Computed values

| Compound | System | Theory | Remark | Result |
|---|---|---|---|---|
| SrRuO3/t-PbTiO3 (P4mm)/SrRuO3 (001) junction with RuO2-terminated electrodes at zero bias (short circuit) | 17 cation layers, PbO-terminated, cubic perovskite SrRuO3 electrodes clamped to the film's in-plane lattice, abrupt interfaces, single-domain state, La-terminated top interface (all outermost film cations replaced), downward polarization away from the top interface | PBEsol on r²SCAN+rVV10 geometries | the same calculation in HSE06 missed its lab check; sensitive to spin; carriers spilled into the film in r2SCAN+rVV10, so barriers and fields reflect a pinned band edge, not the interface | electron barrier (interface that the polarization points away from) 0.50 eV; electron barrier (interface that the polarization points toward) -0.15 eV; hole barrier (interface that the polarization points away from) 1.16 eV; hole barrier (interface that the polarization points toward) 1.82 eV |
| shorted metal-ferroelectric-metal structure of Pca2_1 ZrO2(001) with W(110) as top and bottom electrodes | 8 cation planes thick, bcc W strained to fit the film, abrupt single-domain model, polarization counted from cubic fluorite, with 1/2 H added for each outermost cation at its top interface, polarized toward the top interface | RPBE on r²SCAN+rVV10 geometries | the same calculation in HSE06 missed its lab check | electron barrier (interface that the polarization points away from) 1.37 eV; electron barrier (interface that the polarization points toward) 1.53 eV; hole barrier (interface that the polarization points away from) 2.58 eV; hole barrier (interface that the polarization points toward) 2.42 eV |
| short-circuited Ni(111)/wurtzite ZnO(0001)/Ni(111) capacitor | 8-cation-plane slab, fcc Ni epitaxially strained to the slab, atomically abrupt contacts, no domain walls | HSE06 band edges on the r²SCAN+rVV10 line-up | this method missed its lab check; a band edge is near the Fermi level in r2SCAN+rVV10, so carriers may spill into the film | electron barrier (interface that the polarization points away from) -0.08 eV; electron barrier (interface that the polarization points toward) 0.77 eV; hole barrier (interface that the polarization points away from) 2.63 eV; hole barrier (interface that the polarization points toward) 1.78 eV |
| shorted metal-ferroelectric-metal structure of Pca2_1 ZrO2(111) with Ru(0001) as top and bottom electrodes | 6 cation planes thick, hcp Ru strained to fit the film, abrupt single-domain model, polarization counted from cubic fluorite, with 1/2 O added for each outermost cation at its top interface, polarized away from the top interface | RPBE on r²SCAN+rVV10 geometries | the same calculation in HSE06 missed its lab check | electron barrier (interface that the polarization points away from) 1.86 eV; electron barrier (interface that the polarization points toward) 1.68 eV; hole barrier (interface that the polarization points away from) 2.05 eV; hole barrier (interface that the polarization points toward) 2.23 eV |
| shorted MIM structure with ruthenium-terminated RuAl(001) plates and a (001)-oriented P4mm KNbO3 insulator | 16 cation-plane slab terminated by NbO2 at the bottom and KO at the top, RuAl electrodes (CsCl structure type) strained in-plane to the film, abrupt interfaces, single domain, P up (away from the bottom interface) | TASK on r²SCAN+rVV10 geometries | the same calculation in HSE06 missed its lab check; the electrode is strained by up to 5.8%; sensitive to the k-mesh; carriers spilled into the film in r2SCAN+rVV10, so barriers and fields reflect a pinned band edge, not the interface | electron barrier (interface that the polarization points away from) 0.67 eV; electron barrier (interface that the polarization points toward) -0.26 eV; hole barrier (interface that the polarization points away from) 1.77 eV; hole barrier (interface that the polarization points toward) 2.69 eV |
| (001)-oriented m-HfO2 (P21/c) between two rhodium (110) electrodes shorted to each other | 8-cation-plane film at the polar phase's lattice, twofold axis a ∥ the polar phase's long axis, fcc Rh strained to fit the film, abrupt single-domain | PBEsol on r²SCAN+rVV10 geometries | the same calculation in HSE06 missed its lab check | electron barrier (mean of both interfaces) 1.44 eV; hole barrier (mean of both interfaces) 2.61 eV |
| short-circuited W(110)/wurtzite Al0.75Y0.25N(0001)/W(110) capacitor | film 8 cation planes thick with zigzag-chain ordering of the minority cation, bcc W electrode strained to the film's in-plane lattice, monodomain | HSE06 band edges on the r²SCAN+rVV10 line-up | this method missed its lab check; the electrode is strained by up to 5.4%; an interface reacted | electron barrier (interface that the polarization points away from) 0.87 eV; electron barrier (interface that the polarization points toward) 1.72 eV; hole barrier (interface that the polarization points away from) 3.17 eV; hole barrier (interface that the polarization points toward) 2.33 eV |
| shorted ZrO2-based FeCAP (Pca21 phase, (001) orientation) with CoSi2(001) electrodes terminated by cobalt | 8-cation-layer film, CaF2-type CoSi2 electrodes strained to the film's lattice, monodomain, sharp interfaces, polarization referenced to the cubic fluorite phase | r²SCAN+rVV10 | the same calculation in HSE06 missed its lab check | electron barrier (interface that the polarization points away from) 1.30 eV; electron barrier (interface that the polarization points toward) 2.82 eV; hole barrier (interface that the polarization points toward) 1.61 eV |
| short-circuited Pt(111)/wurtzite Al0.67Sc0.33N(0001)/Pt(111) capacitor | 8 cation planes, zigzag-chain alloy, strained fcc platinum electrodes, atomically sharp interfaces, single domain, Ti interlayer substituting the first metal plane of the top electrode, polarization pointing away from the top electrode | PBEsol with a finer k-mesh on r²SCAN+rVV10 geometries | the same calculation in HSE06 missed its lab check; an electrode reconstructed | electron barrier (interface that the polarization points away from) 0.43 eV; electron barrier (interface that the polarization points toward) 1.95 eV; hole barrier (interface that the polarization points away from) 2.50 eV; hole barrier (interface that the polarization points toward) 0.98 eV |
| short-circuited V(001)/KNbO3(001)/V(001) capacitor with a tetragonal P4mm film | 16 cation planes thick, ending in NbO2 below and KO above, bcc V strained to fit the film, abrupt single-domain model, polarized away from the top interface | HSE06 band edges on the r²SCAN+rVV10 line-up | this method missed its lab check; the electrode is strained by up to 5.8%; sensitive to the k-mesh; carriers spilled into the film in r2SCAN+rVV10, so barriers and fields reflect a pinned band edge, not the interface | electron barrier (interface that the polarization points away from) -0.16 eV; electron barrier (interface that the polarization points toward) 0.00 eV; hole barrier (interface that the polarization points away from) 3.07 eV; hole barrier (interface that the polarization points toward) 2.92 eV |
| ferroelectric Pca2_1 Hf0.5Zr0.5O2(001) film sandwiched between Ti-terminated TiN(111) electrodes under short-circuit conditions | cation-ordered alloy, 8 cation planes thick, rocksalt TiN coherently strained to the film, sharp interfaces, no domain walls, P with respect to cubic fluorite, nitrogen excess of 1/2 per outermost cation at the upper interface, P toward that interface | spin-polarized r²SCAN+rVV10 on geometries relaxed without spin | the same calculation in HSE06 missed its lab check; a band edge is near the Fermi level in r2SCAN+rVV10, so carriers may spill into the film; electrons in the film probably pin an interface's barrier | electron barrier (interface that the polarization points toward) 0.27 eV |
| shorted metal-ferroelectric-metal structure of Pca2_1 Hf0.5Zr0.5O2(001) with W(110) as top and bottom electrodes | 8 cation monolayers of ordered alloy strained +2% biaxially, misfit taken up by straining the bcc W, atomically abrupt interfaces, no domain walls, polarization referred to the cubic fluorite structure | PBEsol with a finer k-mesh on r²SCAN+rVV10 geometries | the same calculation in HSE06 missed its lab check | electron barrier (interface that the polarization points toward) 1.78 eV |